r2SCAN gives Hf2Zr2NbN5(110) surface (I4mm) (9.0 Å film) a density of electronic states g(E) within roughly 0.2 eV on either side of the Fermi level of 0.247 states/eV per atom.
PET-OMAD-S (machine-learned potential) predicts that the neutral tellurium self-interstitial in Hf4InTe8 (R-3m) (52-atom cell, from the pure elements) has an energy of formation of 1.12 eV.
PBEsol predicts that the (101) surface of WRh (P4/mmm) (4.5 Å film) has a density of electronic states g(E) within roughly 0.2 eV on either side of the Fermi level of 1.062 states/eV per atom.
PBEsol predicts that a gallium atom occupying a mercury lattice site in Mg3Cd2HgS6 (P3m1) (1 in 4) has a substitution energy E_sub of -0.30 eV.
SCAN+rVV10 predicts that YIrO4 (P21/c) has a density of electronic states g(E) within roughly 0.4 eV on either side of the Fermi level of 0.566 states/eV per atom.
HSE06 predicts that Bi substituting for Pb (site 7 of 9) in Pb5Ge3O11 (P3) (1 in 15) has a theoretical widest DOS gap near the Fermi level EF of 2.939 eV and a theoretical energy of the lowest unoccupied state relative to the highest occupied state of 0.000 eV. Experiment gives undoped Pb5Ge3O11 (P3) a band gap of 3.2 eV (single crystal, approximate).
PBEsol gives a cadmium atom occupying a gallium lattice site in Ga4GeSb2Te (I-42m) (1 in 16) a substitution energy E_sub of 0.60 eV.
PBEsol gives a neutral niobium antisite on the indium site in Nb4InSiC2 (P-6m2) (32-atom cell) a density of electronic states g(E) within roughly 0.4 eV on either side of the Fermi level of 0.450 states/eV per atom.
r2SCAN gives ordered HfZr0.5Ti0.5N(010) surface (Amm2) (15.0 Å film) a γ_surf of 2.43 J/m².
PBEsol gives Au3CuIn2Sn6 (P-3m1) a theoretical Eg of 0.00 eV.
PBEsol predicts that a bismuth atom occupying a silicon lattice site in ZrFe2Si (Fm-3m) (1 in 8) (remark: doubtful) has a total spin moment ms of the cell of 0.252 μB and a largest on-site spin moment of 0.027 μB.
PET-OMat-S (machine-learned potential) gives a cobalt atom occupying an iridium lattice site in Ti6IrBi (Pm-3) (1 in 4) a substitution energy E_sub of 1.91 eV.
rev-vdW-DF2 gives the neutral silicon vacancy (site 7 of 7) in ordered Ge0.125Si0.875 (Pmn21) (32-atom cell, Si-rich) (remark: doubtful: it includes the strain energy of another functional's geometry) an energy of formation of 2.55 eV.
r2SCAN predicts that Sb substituting for Se (next to 1 Cu) in CsLa2CuSe4 (Cmcm) (1 in 16) has a unit-cell parameter a of 4.339 Å, a b-axis length of 15.28 Å, a unit cell dimension c of 14.92 Å, an average distance from the impurity site to its closest neighbour of 2.530 Å and a relative change in volume per atom of 1.312 %.
HSE06 gives BaPdZn2(11-20) surface (R3m) (4.4 Å film) a theoretical Eg of 0.00 eV.
PBEsol predicts that a calcium atom occupying a gadolinium lattice site in GdPd2In (Fm-3m) (1 in 8) has a substitution energy E_sub of 0.56 eV.